r²SCAN+rVV10 run on clean Ru(10-10) slab, etch step SF6(g) → 2 F (each on 2 Ru) + SF4 (on 1 Ru), where the SF4 is held only through its F, with no bond from its S to the surface (SF6 breaking its S-F bond), periodic surface cell, 0.92 nm² in area (remark: r2SCAN+rVV10's magnetism here may be an artefact) finished: F-S separation at the saddle point (bond broken in the reaction) = 1.72 Å, lower bound on the magnitude of the transition-state imaginary frequency = 373 cm⁻¹
r²SCAN+rVV10 run on bare NiO(100) surface, etch step SF4(g) → F (on 1 Ni) + SF3 (on 2 Ni and 1 O), with the surface's Ni-O parted (SF4 breaking its S-F bond), periodic surface cell, 1.38 nm² in area (remark: no Hubbard U; the saddle covers only a later part of the step) finished: F-S separation at the saddle point (bond broken in the reaction) = 2.51 Å, lower bound on the magnitude of the transition-state imaginary frequency = 151 cm⁻¹